Relaxed structures from a DFT study of these cases:
- the B-F pair (interstitial B and F off-centre on a vacant Mo site) in Mo (Im-3m); 108-site supercell
- interstitial B in Mo (Im-3m); 108-site supercell
- F off-centre on a vacant Mo site in Mo (Im-3m); 108-site supercell

They can include metastable forms, forms that only their symmetry keeps from distorting, and reference structures, such as a clean host or a free molecule. Many lattices were held, and may come from another functional. Learned potentials proposed many of the starting structures, and made any amorphous part.

A supercell with interstitial B and F in place of Mo (1 B, 1 F and 107 Mo atoms), relaxed in r2SCAN:
109
Lattice="0 -9.4647 -9.4647 9.4647 -9.4647 0 -9.4647 -9.4647 0" pbc="T T T"
Mo 0.054 -25.185 -9.453
Mo -3.154 -22.074 -9.463
Mo -0.001 -22.074 -9.463
Mo 3.155 -22.084 -9.463
Mo 6.255 -18.984 -9.453
Mo -6.299 -18.929 -9.463
Mo -3.154 -18.929 -9.458
Mo -0.001 -18.929 -9.458
Mo 3.144 -18.929 -9.463
Mo -6.299 -15.775 -9.463
Mo -3.154 -15.775 -9.458
Mo -0.001 -15.775 -9.458
Mo 3.144 -15.775 -9.463
Mo 6.255 -15.72 -9.453
Mo -3.154 -12.63 -9.463
Mo -0.001 -12.63 -9.463
Mo 3.155 -12.62 -9.463
Mo 0.054 -9.519 -9.453
F 7.887 -17.352 -9.09
Mo -1.577 -23.652 -7.889
Mo 1.571 -23.668 -7.902
Mo -4.738 -20.512 -7.886
Mo -1.577 -20.513 -7.889
Mo 1.583 -20.512 -7.886
Mo 4.738 -20.501 -7.902
Mo -7.877 -17.352 -7.889
Mo -4.738 -17.352 -7.889
Mo -1.577 -17.352 -7.889
Mo 1.583 -17.352 -7.889
Mo 4.722 -17.352 -7.889
Mo -4.738 -14.192 -7.886
Mo -1.577 -14.191 -7.889
Mo 1.583 -14.192 -7.886
Mo 4.738 -14.203 -7.902
Mo -1.577 -11.052 -7.889
Mo 1.571 -11.036 -7.902
B 7.887 -17.352 -6.826
Mo 0.004 -22.093 -6.306
Mo -3.161 -18.935 -6.313
Mo 0.006 -18.935 -6.313
Mo 3.164 -18.933 -6.306
Mo 6.343 -18.896 -6.32
Mo -6.319 -15.771 -6.306
Mo -3.161 -15.769 -6.313
Mo 0.006 -15.769 -6.313
Mo 3.164 -15.771 -6.306
Mo 6.343 -15.807 -6.32
Mo 9.432 -15.807 -6.32
Mo -6.31 -12.62 -6.31
Mo -3.158 -12.611 -6.306
Mo 0.004 -12.611 -6.306
Mo 3.155 -12.62 -6.31
Mo 6.306 -12.629 -6.306
Mo 3.146 -9.468 -6.306
Mo -0.033 -9.432 -6.32
Mo -1.577 -17.352 -4.775
Mo -1.577 -20.512 -4.739
Mo 1.584 -20.514 -4.732
Mo -4.737 -17.352 -4.739
Mo 1.583 -17.352 -4.739
Mo 4.74 -17.352 -4.727
Mo -7.886 -14.195 -4.738
Mo -4.739 -14.19 -4.732
Mo -1.577 -14.192 -4.739
Mo 1.584 -14.19 -4.732
Mo 4.731 -14.195 -4.738
Mo 7.887 -14.205 -4.727
Mo -4.734 -11.044 -4.738
Mo -1.577 -11.034 -4.727
Mo 1.579 -11.044 -4.738
Mo 4.726 -11.049 -4.732
Mo 1.569 -7.887 -4.727
Mo -1.577 -7.887 -4.554
Mo -0.001 -22.08 -3.155
Mo -3.153 -18.927 -3.165
Mo -0.002 -18.927 -3.165
Mo 3.151 -18.928 -3.155
Mo -6.306 -15.776 -3.155
Mo -3.153 -15.776 -3.165
Mo -0.002 -15.776 -3.165
Mo 3.151 -15.776 -3.155
Mo -6.31 -12.62 -3.163
Mo -3.153 -12.623 -3.155
Mo -0.001 -12.623 -3.155
Mo 3.155 -12.62 -3.163
Mo 6.311 -12.616 -3.155
Mo 3.159 -9.463 -3.155
Mo 6.295 -15.76 -3.136
Mo -3.17 -9.48 -3.136
Mo 0.015 -9.48 -3.136
Mo 0.015 -6.295 -3.136
Mo -1.577 -17.352 -1.73
Mo 1.584 -17.352 -1.582
Mo -4.723 -14.206 -1.572
Mo -1.577 -14.191 -1.582
Mo 1.568 -14.206 -1.572
Mo 4.723 -14.188 -1.583
Mo -4.742 -11.051 -1.583
Mo 1.587 -11.051 -1.583
Mo -7.896 -11.033 -1.572
Mo -1.577 -11.041 -1.575
Mo 4.741 -11.033 -1.572
Mo 7.887 -11.048 -1.582
Mo -4.731 -7.887 -1.575
Mo 1.576 -7.887 -1.575
Mo 4.726 -7.887 -1.582
Mo -1.577 -4.734 -1.575
Mo 1.587 -4.723 -1.583
Mo -1.577 -7.887 -1.547

A supercell with interstitial B and F in place of Mo (1 B, 1 F and 107 Mo atoms), relaxed in r2SCAN:
109
Lattice="0 -9.4647 -9.4647 9.4647 -9.4647 0 -9.4647 -9.4647 0" pbc="T T T"
Mo -0.011 -25.251 -9.454
Mo 3.166 -22.073 -9.454
Mo -3.155 -18.929 -9.457
Mo 3.166 -15.786 -9.454
Mo -0.011 -12.608 -9.454
Mo -1.577 -23.654 -7.883
Mo 1.577 -23.662 -7.882
Mo -4.732 -20.507 -7.884
Mo -1.578 -20.507 -7.884
Mo 1.57 -20.507 -7.883
Mo 4.705 -20.534 -7.895
Mo -7.88 -17.352 -7.883
Mo -4.732 -17.352 -7.884
Mo -1.578 -17.352 -7.884
Mo 1.57 -17.352 -7.883
Mo 4.705 -17.325 -7.895
Mo 7.914 -17.325 -7.895
Mo -4.732 -14.204 -7.883
Mo -1.577 -14.204 -7.883
Mo 1.577 -14.197 -7.882
Mo 4.732 -14.19 -7.883
Mo -1.55 -11.069 -7.895
Mo 1.585 -11.042 -7.883
F 6.31 -18.929 -6.903
Mo -3.155 -22.086 -6.315
Mo 0.003 -22.087 -6.31
Mo 3.159 -22.081 -6.315
Mo -6.311 -18.929 -6.315
Mo -3.155 -18.929 -6.308
Mo 0.001 -18.929 -6.315
Mo 3.138 -18.929 -6.311
Mo -6.312 -15.772 -6.31
Mo -3.155 -15.773 -6.315
Mo 0.003 -15.772 -6.31
Mo 3.159 -15.778 -6.315
Mo 6.31 -15.758 -6.311
Mo 9.461 -15.778 -6.315
Mo -3.155 -12.636 -6.311
Mo -0.004 -12.616 -6.315
Mo 3.152 -12.622 -6.31
Mo 0.017 -9.465 -6.311
B -3.155 -9.465 -5.433
Mo -1.575 -20.509 -4.733
Mo 1.578 -20.511 -4.726
Mo 4.737 -17.357 -4.725
Mo -4.734 -17.35 -4.733
Mo -1.575 -17.35 -4.733
Mo 1.578 -17.348 -4.726
Mo -7.887 -14.197 -4.734
Mo -4.736 -14.197 -4.726
Mo -1.574 -14.197 -4.726
Mo 1.577 -14.197 -4.734
Mo 4.729 -14.197 -4.726
Mo 7.891 -14.197 -4.726
Mo -4.727 -11.037 -4.725
Mo -1.582 -11.037 -4.725
Mo 1.577 -11.046 -4.726
Mo 4.73 -11.044 -4.733
Mo -1.582 -7.892 -4.725
Mo 1.577 -7.883 -4.726
Mo -3.155 -18.929 -3.17
Mo 0.003 -18.929 -3.162
Mo -3.155 -15.771 -3.162
Mo 3.156 -15.775 -3.157
Mo -6.309 -12.619 -3.157
Mo -3.155 -12.622 -3.15
Mo -0.001 -12.619 -3.157
Mo 6.31 -12.623 -3.162
Mo -6.313 -9.465 -3.15
Mo 0.003 -9.465 -3.15
Mo 3.152 -9.465 -3.162
Mo -3.155 -6.307 -3.15
Mo -0.001 -6.311 -3.157
Mo 0.006 -15.769 -3.15
Mo 3.149 -12.625 -3.15
Mo -3.155 -9.465 -3.106
Mo 3.149 -6.304 -3.15
Mo 0.006 -3.161 -3.15
Mo 1.575 -17.356 -1.573
Mo -1.574 -17.349 -1.591
Mo -4.729 -14.199 -1.573
Mo -1.581 -14.199 -1.573
Mo 1.577 -14.197 -1.581
Mo 4.736 -14.195 -1.573
Mo -7.889 -11.039 -1.573
Mo -4.738 -11.047 -1.568
Mo -1.572 -11.047 -1.568
Mo 1.58 -11.039 -1.573
Mo 4.729 -11.045 -1.591
Mo 7.891 -11.045 -1.591
Mo -4.738 -7.882 -1.568
Mo -1.572 -7.882 -1.568
Mo 1.58 -7.891 -1.573
Mo 4.729 -7.884 -1.591
Mo -1.581 -4.73 -1.573
Mo 1.577 -4.732 -1.581
Mo 6.31 -9.465 -0.098
Mo -0.002 -18.929 -0.004
Mo -3.155 -15.776 -0.004
Mo 3.147 -15.767 -0.006
Mo -3.155 -12.617 -0.003
Mo 0.008 -12.627 -0.006
Mo 6.31 -12.618 -0.004
Mo -6.307 -9.465 -0.003
Mo -0.003 -9.465 -0.003
Mo 3.156 -9.465 -0.004
Mo -3.155 -6.313 -0.003
Mo 0.008 -6.302 -0.006
Mo 3.147 -3.163 -0.006

A supercell with interstitial B and F in place of Mo (1 B, 1 F and 107 Mo atoms), relaxed in r2SCAN:
109
Lattice="0 -9.4647 -9.4647 9.4647 -9.4647 0 -9.4647 -9.4647 0" pbc="T T T"
Mo -3.157 -22.087 -9.451
Mo 0.002 -22.087 -9.451
Mo -3.157 -12.621 -9.463
Mo 0.002 -12.621 -9.463
Mo -3.16 -18.928 -9.441
Mo 0.005 -18.928 -9.441
Mo -3.159 -15.773 -9.439
Mo 0.004 -15.773 -9.439
Mo 7.887 -17.368 -8.323
Mo 1.594 -23.655 -7.911
Mo -4.73 -20.515 -7.877
Mo -1.577 -20.507 -7.898
Mo 1.575 -20.515 -7.877
Mo 4.729 -20.504 -7.886
Mo -4.742 -17.355 -7.875
Mo 1.587 -17.355 -7.875
Mo -7.895 -17.346 -7.907
Mo -1.577 -17.349 -7.859
Mo 4.74 -17.346 -7.907
Mo -4.732 -14.192 -7.878
Mo -1.577 -14.186 -7.869
Mo 1.577 -14.192 -7.878
Mo 4.715 -14.19 -7.911
Mo -1.577 -11.038 -7.906
Mo 1.581 -11.039 -7.886
F -1.577 -23.715 -6.803
Mo -3.189 -22.066 -6.34
Mo 0.034 -22.066 -6.34
Mo -3.162 -18.928 -6.309
Mo 0.007 -18.928 -6.309
Mo 3.17 -18.928 -6.317
B 7.887 -17.307 -6.341
Mo -9.397 -15.836 -6.338
Mo -6.31 -15.778 -6.308
Mo -3.158 -15.767 -6.309
Mo 0.003 -15.767 -6.309
Mo 3.155 -15.778 -6.308
Mo 6.242 -15.836 -6.338
Mo -6.299 -12.619 -6.308
Mo -3.152 -12.6 -6.309
Mo -0.003 -12.6 -6.309
Mo 3.144 -12.619 -6.308
Mo 3.14 -9.463 -6.317
Mo -3.134 -9.446 -6.309
Mo -0.021 -9.446 -6.309
Mo 1.573 -20.518 -4.75
Mo -1.577 -17.35 -4.755
Mo 4.737 -11.053 -4.75
Mo -1.577 -20.512 -4.749
Mo -4.746 -17.358 -4.731
Mo 1.591 -17.358 -4.731
Mo 4.744 -17.343 -4.723
Mo -7.88 -14.191 -4.733
Mo -4.734 -14.192 -4.735
Mo -1.577 -14.188 -4.729
Mo 1.579 -14.192 -4.735
Mo 4.725 -14.191 -4.733
Mo -4.74 -11.037 -4.716
Mo -1.577 -11.035 -4.707
Mo 1.585 -11.037 -4.716
Mo 1.566 -7.878 -4.723
Mo 7.887 -14.194 -4.617
Mo -1.577 -7.889 -4.346
Mo 0 -22.085 -3.162
Mo -3.156 -18.936 -3.185
Mo 0.001 -18.936 -3.185
Mo 3.153 -18.932 -3.158
Mo -6.305 -15.769 -3.158
Mo -3.158 -15.771 -3.182
Mo 0.003 -15.771 -3.182
Mo 3.15 -15.769 -3.158
Mo -6.307 -12.623 -3.156
Mo -3.155 -12.625 -3.157
Mo 0 -12.625 -3.157
Mo 3.153 -12.623 -3.156
Mo 6.31 -12.62 -3.162
Mo 3.157 -9.468 -3.158
Mo 6.28 -15.74 -3.101
Mo -3.184 -9.503 -3.094
Mo 0.029 -9.503 -3.094
Mo 0.03 -6.275 -3.101
Mo -1.577 -17.346 -1.687
Mo 1.578 -17.342 -1.589
Mo -4.734 -14.191 -1.585
Mo -1.577 -14.192 -1.56
Mo 1.579 -14.191 -1.585
Mo 4.725 -14.189 -1.564
Mo -4.727 -11.06 -1.55
Mo 1.572 -11.06 -1.55
Mo -7.867 -11.04 -1.595
Mo 4.712 -11.04 -1.595
Mo 7.887 -11.049 -1.599
Mo -4.747 -7.897 -1.56
Mo 1.592 -7.897 -1.56
Mo 4.732 -7.877 -1.589
Mo 1.585 -4.724 -1.564
Mo -1.577 -11.057 -1.549
Mo -1.577 -7.887 -1.474
Mo -1.577 -4.726 -1.534
Mo -3.195 -15.738 -0.057
Mo 0.04 -15.738 -0.057
Mo -9.421 -9.507 -0.068
Mo 6.267 -9.507 -0.068
Mo 3.162 -12.618 -0.001
Mo -6.303 -9.468 -0.003
Mo 3.148 -9.468 -0.003
Mo -6.297 -6.312 -0.002
Mo 3.142 -6.312 -0.002
Mo 3.148 -3.153 -0.001
